Computed values

a rocksalt neptunium monosulfide(001) slab (d_slab = 8.1 Å) was studied in DFT (PBEsol), where its theoretical band gap equals 0.0 eV. Zr3Ni2PdAl3 (P-62m) was studied in DFT (PBEsol), where its theoretical band gap equals 0.0 eV. Within DFT (r2SCAN), a (110) surface slab of Pt3Ag7 (~9 Å thick ({111} of the parent cubic lattice), outermost Ag replaced by Au) is found to have a theoretical band gap of 0.0 eV. Within DFT (r2SCAN), a Cu2ZnSiS3Te(010) slab (Cm) (d_slab = 7.5 Å) is found to have a theoretical band gap of 2.0 eV. Within hybrid DFT (HSE06), a SrYAu2Zn2(11-20) slab (P-3m1) (d_slab = 4.5 Å) is found to have a theoretical band gap of 0.0 eV. Within hybrid DFT (HSE06), a BaIrP(110) slab (Cmce) (d_slab = 9.1 Å) is found to have a theoretical band gap of 0.0 eV. a KIrS2(11-20) slab (R3m) (d_slab = 12.9 Å) was studied in hybrid DFT (HSE06), where its theoretical band gap equals 1.3 eV. Within HSE12s, ZrPb (Pnma) is found to have a theoretical band gap of 0.0 eV. a Sn3AsTe2(110) slab (I4/mmm) (d_slab = 6.1 Å) was studied in hybrid DFT (HSE06), where its theoretical band gap equals 0.0 eV. The (100) surface of NaLaTiO4 (P4/nmm) (9.4 Å film) was studied in AM05, where its theoretical band gap equals 2.5 eV. Within hybrid DFT (HSE06), a TlHF2(100) slab (I4/mcm) (d_slab = 14.6 Å) is found to have a theoretical band gap of 4.9 eV. Within hybrid DFT (HSE06), a CsBi2F7(100) slab (Cmmm) (d_slab = 14.5 Å) is found to have a theoretical band gap of 4.8 eV. a RuIr(001) slab (Pmma) (d_slab = 18.8 Å) was studied in HISS, where its theoretical band gap equals 0.0 eV. a K2NiO2(110) slab (I4/mmm) (d_slab = 5.5 Å) was studied in HISS, where its theoretical band gap equals 4.8 eV. Within hybrid DFT (HSE06), Co2Ni3Al2 (C2/m) is found to have a theoretical band gap of 0.0 eV. Within HISS, Au5Zn4Al (P4/mmm) is found to have a theoretical band gap of 0.0 eV. The (311) surface of L12 Ni3Ge (Pm-3m) (5.3 Å film) was studied in BEEF-vdW, where its theoretical band gap equals 0.0 eV. Within DFT (LDA), an ordered Ba0.8Ca0.2F2(100) slab (I4/m) (d_slab = 9.5 Å) is found to have a theoretical band gap of 4.7 eV. CoPtNi2Al2 (P4mm) was studied in HSE12s, where its theoretical band gap equals 0.0 eV. Within BLYP, Li2TaVS4 (Amm2) is found to have a theoretical band gap of 0.2 eV. Within hybrid DFT (HSE06), a (010) surface slab of ordered Mg0.5Cd0.5S (thickness t ≈ 13 Å) is found to have a theoretical band gap of 2.2 eV. Within hybrid DFT (HSE06), BiNbO4 (bismuth niobate) (I41/a) is found to have a theoretical band gap of 4.1 eV. In the lab, BiNbO4 (phase not stated) shows a band gap of 3.5 eV. an AgP3O8(110) slab (C2/m) (d_slab = 12.3 Å) was studied in hybrid DFT (HSE06), where its theoretical band gap equals 4.4 eV. Within HISS, Sc3PtNi2 (P4/mmm) is found to have a theoretical band gap of 0.0 eV.